When olivine-type calcium thiosilicate is calculated with r²SCAN, the temperature coefficient of the valence band edge at 300 K (fixed lattice) is 0.42 meV/K, the fixed-lattice zero-point renormalisation of the valence band edge is 143 meV and the VBM renormalization at 300 K without thermal expansion is 222 meV.

When Y2Bi2O7 [P21] is calculated with r²SCAN, the spontaneous polarization is 21.4 μC cm⁻², the upper bound on the polarization switching barrier is 74.5 meV/atom, the upper bound on the polar well depth is 74.5 meV/atom, the intrinsic coercive field Ec (upper bound) is 114 MV/cm and the energy of the nonpolar reference structure relative to the polar phase is 74.5 meV/atom.

We ran HSE on SrLa2SnN4 [Cmcm] and found that its electronic contribution to the dielectric constant is 6.55, its n is 2.56, its optical birefringence is 0.103, its below-bandgap Fresnel reflectance is 0.192 and its electronic polarizability volume is 22.6 Å³ per formula unit.

When Sr3CaMn2O8 [P4mm] is calculated with r2SCAN+U, the cv at 298 K is 0.521 kJ/(kg K).

When Cu2TiS3 [C2/m] is calculated with r²SCAN, the Cu RMS displacement per axis at 298 K is 0.128 Å, the Ti RMS displacement per axis at 298 K is 0.091 Å and the S RMS displacement per axis at 298 K is 0.091 Å.

When ZnAl4S7 [Pmn21] is calculated with r2SCAN and r2SCAN+rVV10, the electronic contribution to the dielectric constant is 4.10, the ionic dielectric constant ε_ion is 2.19, the n is 2.03, the optical birefringence is 0.087, the below-bandgap Fresnel reflectance is 0.115 and the electronic polarizability volume is 35.1 Å³ per formula unit.

We ran r2SCAN+U and HSE06 on MgV(CO3)2 [R-3] and found that its static dielectric constant κ is 5.9.

We ran r²SCAN on magnesium aluminate [P3m1] (at 600 K) and found that its κL along a is 12 W/mK, its b-direction phonon thermal conductivity kph is 12 W/mK and its lattice thermal conductivity κl in the c direction is 11 W/mK.

When electrons as charge carriers in A-type yttrium oxide is calculated with HSE06 + spin-orbit coupling, the thermopower S with 1e+18 carriers/cm³ at 600 K is -625 μV/K, the thermopower S with 1e+19 carriers/cm³ at 600 K is -428 μV/K, the thermopower S with 1e+20 carriers/cm³ at 600 K is -239 μV/K and the thermopower S with 1e+21 carriers/cm³ at 600 K is -119 μV/K.

When Sc6Te2S [C2/m] is calculated with r²SCAN, the V/N is 22.1 A^3/atom.

When ZnCr2O6 [C2/m] is calculated with r2SCAN+U, the cv at 298 K is 0.613 kJ/(kg K).

We ran r²SCAN on BaSrCaSeO6 [F-43m] (remark: signs depend on the cell's orientation) and found that its second-harmonic generation coefficient d14 is -0.53 pm/V.

When KPrGeSe4 [P21] is calculated with r2SCAN+rVV10 and r2SCAN, the elastic stiffness C11 is 60.0 GPa, the elastic stiffness C12 is 14.5 GPa, the elastic stiffness C13 is 12.5 GPa, the elastic stiffness C22 is 54.6 GPa, the elastic stiffness C23 is 10.3 GPa and the elastic stiffness C33 is 35.6 GPa.

We ran r²SCAN on BaNb7O9 [P4/mmm] (at 600 K) and found that its median free path ℓ of the phonons that carry heat is 9.4 nm, its median speed of heat-carrying phonons is 2.6 km s⁻¹ and its median τ of heat-carrying phonons is 4.2 ps.

We ran r2SCAN+U on perovskite KUO3 and found that its enthalpy of formation is -3.18 eV per atom. Experiment gives it a formation enthalpy of -1522.9 kJ/mol (powder, 298.15 K, solution calorimetry).

We ran r2SCAN + spin-orbit coupling on electrons as charge carriers in kesterite copper zinc silicon selenide and found that its thermopower S with 1e+18 carriers/cm³ at 600 K is -335 μV/K, its thermopower S with 1e+19 carriers/cm³ at 600 K is -157 μV/K and its thermopower S with 1e+20 carriers/cm³ at 600 K is -77 μV/K.

When Si3C [P-4m2] is calculated with r2SCAN + spin-orbit coupling (remark: The undoped crystal's own electrons and holes change the coefficient by 10 μV/K or more up to 10²⁰ per cm³ at 300 K, up to 10²¹ at 600 K and up to 10²¹ at 900 K, and the second set's often at heavier doping and lower temperature too. Those values hang on the overlap, and on giving electrons and holes the same relaxation time. r2SCAN can close a real gap. HSE06 gives these bands no gap), the Seebeck coefficient S (undoped, DOS scattering, 300 K) is 16 μV/K, the Seebeck coefficient S (undoped, DOS scattering, 600 K) is -12 μV/K and the Seebeck coefficient S (undoped, DOS scattering, 900 K) is -32 μV/K.

When Sr2CrPaS6 [P21/c] (at 600 K) is calculated with r²SCAN, the cutoff frequency for 50% of the phonon heat transport in 100 nm grains is 46 cm^-1 and the cutoff frequency for 90% of the phonon heat transport in 100 nm grains is 113 cm^-1.

When CsC4O3SF9 [P21] is calculated with r2SCAN and r2SCAN+rVV10, the highest linear electro-optical (Pockels) coefficient is 0.39 pm/V, the largest product of the cubed refractive index and the Pockels coefficient is 1.17 pm/V and the largest n³r divided by the dielectric constant along the field is 0.39 pm/V.

We ran r2SCAN + spin-orbit coupling on Cu2HgSiTeS3 [Cm] (remark: The undoped crystal's own electrons and holes change the coefficient by 10 μV/K or more up to 10¹⁸ per cm³ at 600 K and up to 10¹⁹ at 900 K, and the second set's often at heavier doping and lower temperature too. Those values, of which some even have their sign reversed, hang on the gap, and on giving electrons and holes the same relaxation time. r2SCAN usually makes a gap too narrow. HSE06 gives these bands a gap of 1.21 eV) and found that its undoped electrical conductivity over relaxation time along the third principal axis at 300 K is 8e-05 ×10¹⁸ per Ω m s, its undoped electrical conductivity over relaxation time along the third principal axis at 600 K is 0.034 ×10¹⁸ per Ω m s and its undoped electrical conductivity over relaxation time along the third principal axis at 900 K is 0.31 ×10¹⁸ per Ω m s.

We ran r2SCAN+rVV10 on α-Hg2MoO4 [C2/c] and found that its phonon cut-off frequency ν_max is 904 cm^-1, its zone-center wavenumber νLO of the highest longitudinal mode is 900 cm^-1, its ⟨ωph⟩ is 305 cm^-1, its Debye temperature from the mean phonon frequency is 586 K, its largest gap in the vibrational density of states (VDOS) is 96 cm^-1 and its ZPE is 56.8 meV/atom.

We ran r²SCAN on Ga5P3Te2S [Pmm2] (at 300 K) and found that its third-order force as a percentage of the second-order force for classical thermal displacements is 16, its percentage share of four-phonon interactions in the scattering of heat-conducting phonons is 10 and its tunnelling contribution as a percentage of thermal conductivity is 1.

When cesium cadmium nitrite [R3] is calculated with r²SCAN, the static dielectric constant κ is 6.1.

We ran r2SCAN+U on GaAlCr2O6 [R3] and found that its mean phonon frequency ⟨ω⟩ for Ga atoms is 234 cm^-1, its mean phonon frequency ⟨ω⟩ for Al atoms is 408 cm^-1, its mean phonon frequency ⟨ω⟩ for Cr atoms is 334 cm^-1 and its mean phonon frequency ⟨ω⟩ for O atoms is 507 cm^-1.